Computed values

[PBEsol0] GaAlP2O8 (C2): calculated energy band gap = 7.6 eV
[LDA] Al2S3 (P-3m1): calculated Eg^dir = 1.662 eV; vs lab value: Al2S3 (α, P61): band gap = 4.1 eV (300 K)
[MACE-MPA-0 (machine-learned potential)] WAs (I4_1md): B0 = 206 GPa
[PET-MAD-S 1.6 (machine-learned potential)] BeGeAs2 (R3m): elastic stiffness constant C44 = 44.26 GPa
[SCAN] wurtzite AlSb (P63mc), +4.5% shear strain between [11-20] and [0001]: calculated energy band gap = 1.2 eV; vs lab value: unstrained AlSb (sphalerite, F-43m): band gap = 1.6 eV (298 K)
[PBE] PbMg2 (Fm-3m), with the lattice vectors of Mg2Sn: G_Hill = 21.68 GPa, isotropic Young's modulus in the Voigt–Reuss–Hill (VRH) scheme = 55.66 GPa, elastic stiffness constant C11 = 66.68 GPa, elastic stiffness constant C12 = 30.94 GPa, elastic stiffness constant C44 = 24.68 GPa, Poisson's ratio (Hill) = 0.283; vs lab value: unstrained PbMg2 (Fm-3m): shear modulus = 28.3 GPa, Young's modulus = 68.2 GPa, C11 = 71.7 GPa, C12 = 22.1 GPa, C44 = 30.9 GPa, Poisson's ratio = 0.21
[rev-vdW-DF2] ZrHfSe4 (C2/m): calculated Eg^dir = 0.322 eV
[optB88-vdW] SnZnN2 (R3m): enthalpy of formation = 0.1 eV per atom